Computed values

Task: estimate the DD-r2SCAN result for Si$_\text{Hf}$ in m-HfO$_{2}$ (total spin moment of 0 μB in the 0 charge state and 1 μB in the -1 charge state, with a metastable structure in the 0 charge state) (remark: one vibration describes it poorly; from an extrapolated curve; such values missed their lab check).
Answer: electron–phonon coupling strength (Huang–Rhys factor) in charge state -1, from the geometry of charge state 0 89